{"formula": "Mg6In2Ga", "sg": "P-62m", "case": "(10-10) surface, 13.9 Å film", "xc": "DFT-LDA", "remark": "doubtful: it includes the strain energy of another functional's geometry", "surface formation energy [J m-2]": 0.72}
{"formula": "Sc₂HfGa", "sg": "P4/mmm", "case": "(110) slab, film thickness 4.5 Å", "xc": "PBEsol+SOC", "remark": "doubtful: it includes the strain energy of another functional's geometry", "surface formation energy [J m-2]": 1.36}
{"formula": "V₂CSn MAX phase", "case": "(11-20) slab, film thickness 4.6 Å", "xc": "DFT (PBEsol)", "surface formation energy [J m-2]": 2.33}
{"formula": "TlNi3O6", "sg": "C2/m", "case": "(010) surface, 8.4 Å film", "xc": "r2SCAN meta-GGA", "surface formation energy [J m-2]": 1.02}
{"formula": "WCo₄Al", "sg": "P-3m1", "case": "(10-10) slab, film thickness 12.0 Å", "xc": "MACE-MPA-0 (machine-learned potential)", "surface formation energy [J m-2]": 2.26}
{"formula": "HfTa₂N", "sg": "P4/nmm", "case": "(100) slab, film thickness 4.9 Å", "xc": "HSE06 hybrid DFT", "remark": "doubtful: it includes the strain energy of another functional's geometry", "surface formation energy [J m-2]": 2.66}
{"formula": "HfTi₂Si₂", "sg": "P4/mbm", "case": "(101) slab, film thickness 9.0 Å", "xc": "r2SCAN+SOC", "remark": "doubtful: it includes the strain energy of another functional's geometry", "surface formation energy [J m-2]": 2.45}
{"formula": "Cu2ZnSnSeTe3", "sg": "Cm", "case": "(010) surface, 4.2 Å film", "xc": "DFT-LDA", "remark": "doubtful: it includes the strain energy of another functional's geometry", "surface formation energy [J m-2]": 0.51}
{"formula": "Pd₅Zn", "sg": "P-62m", "case": "(10-10) slab, film thickness 12.3 Å", "xc": "PET-MAD-S 1.6 (machine-learned potential)", "surface formation energy [J m-2]": 1.78}
{"formula": "Co₂Ni₈Zn", "sg": "C2/m", "case": "(100) slab, film thickness 6.1 Å", "xc": "DFT (PBEsol)", "surface formation energy [J m-2]": 3.04}
{"formula": "Pb₂SnS₂Se", "sg": "P-3m1", "case": "(11-20) slab, film thickness 8.4 Å", "xc": "HISS", "remark": "doubtful: it includes the strain energy of another functional's geometry", "surface formation energy [J m-2]": 0.14}
{"formula": "Nb₂Te₃", "sg": "P2₁/m", "case": "(010) slab, film thickness 5.4 Å", "xc": "optPBE-vdW", "remark": "doubtful: it includes the strain energy of another functional's geometry", "surface formation energy [J m-2]": 0.60}
{"formula": "TiCuAl", "sg": "P-6m2", "case": "(11-20) surface, 8.4 Å film", "xc": "DFT-LDA", "remark": "doubtful: it includes the strain energy of another functional's geometry", "surface formation energy [J m-2]": 2.11}
{"formula": "Ba₃SnN", "sg": "P6₃/mmc", "case": "(11-20) slab, film thickness 7.6 Å", "xc": "DFT (PBEsol)", "surface formation energy [J m-2]": 0.47}
{"formula": "Ga2PSb", "sg": "P3m1", "case": "(11-20) surface, 10.2 Å film", "xc": "SCAN+rVV10", "remark": "doubtful: it includes the strain energy of another functional's geometry", "surface formation energy [J m-2]": 0.55}
{"formula": "Fe₅Ge", "sg": "P-3m1", "case": "(11-20) slab, film thickness 6.0 Å", "xc": "HSE06 hybrid DFT", "remark": "doubtful: it includes the strain energy of another functional's geometry", "surface formation energy [J m-2]": 1.71}
{"formula": "Cu3Au-type VIr₃", "case": "(311) slab, film thickness 6.9 Å", "xc": "HSE06 hybrid DFT", "remark": "doubtful: it includes the strain energy of another functional's geometry", "surface formation energy [J m-2]": 3.63}
{"formula": "SrHgO2", "sg": "R-3m", "case": "(11-20) surface, 11.5 Å film", "xc": "DFT (PBEsol)", "surface formation energy [J m-2]": 0.52}
{"formula": "CsPo", "sg": "P6₃/mmc", "case": "(11-20) slab, film thickness 9.3 Å", "xc": "HSEsol", "remark": "doubtful: it includes the strain energy of another functional's geometry", "surface formation energy [J m-2]": 0.21}
{"formula": "IrZnGa", "sg": "P-62m", "case": "(10-10) surface, 8.2 Å film", "xc": "DFT (PBEsol)", "surface formation energy [J m-2]": 1.55}
{"formula": "Pt3PdNi4", "sg": "P4mm", "case": "(110) surface, 5.7 Å film", "xc": "r2SCAN meta-GGA", "remark": "doubtful", "surface formation energy [J m-2]": 2.17}
{"formula": "C14 Mg2Lu", "sg": "P63/mmc", "case": "(10-10) surface, 10.2 Å film", "xc": "PET-OMAD-S (machine-learned potential)", "surface formation energy [J m-2]": 0.96}
{"formula": "SrRuRhP2", "sg": "I-4m2", "case": "(100) surface, 5.9 Å film", "xc": "r2SCAN+SOC", "remark": "doubtful: it includes the strain energy of another functional's geometry", "surface formation energy [J m-2]": 1.53}
{"formula": "SrCu₄Sn₂", "sg": "I4/mcm", "case": "(101) slab, film thickness 14.0 Å", "xc": "r2SCAN meta-GGA", "surface formation energy [J m-2]": 0.95}